Simulation summary

According to DFT (PBEsol), Ag3AsO3 (space group R3c) (+1% biaxial strain parallel to (0001)) has a calculated Eg^dir of 2.149 eV.
At the HSE06@PBE level, SiSe2 (space group I-42d) (at the lattice parameters of SiS2) shows a calculated Eg^dir of 2.118 eV.
According to revPBE, w-AlN (+0.8% biaxial strain parallel to (10-10)) has a calculated Eg^dir of 4.149 eV. In the lab, unstrained AlN (P63mc) shows a band gap of 6.3 eV (direct).
According to WC, gold bismuth scandium oxide (Au2BiScO4) (space group P-3m1) (+1.5% biaxial strain parallel to (0001)) has a calculated Eg^dir of 1.775 eV.
According to HSE03, barium zirconium titanium oxide (Ba2ZrTiO6) (space group Pmm2) (pressurized to 3 GPa) has a calculated Eg^dir of 4.039 eV.
At the HSE06@PBE level, sodium tantalum niobium oxide (Na2TaNbO6) (space group P4/m) ((001) biaxial strain, ε∥ = +3%, ε⊥ = 0) shows a calculated Eg^dir of 3.734 eV.
At the PBE0@PBE level, calcium magnesium telluride (CaMgTe2) (space group P3m1) (+1.2% biaxial strain parallel to (0001)) shows a calculated Eg^dir of 3.669 eV.
At the DFT (LDA) level, indium aluminum antimonide (InAlSb2) (space group P3m1) shows a calculated Eg^dir of 0.523 eV.